First-principles data

Within LDA, Al3InO4Cl4 (Fmm2, no. 42) is found to have an energy relative to the composition-weighted average of InOCl and AlOCl in their Pmmn forms of 35.58 meV/atom.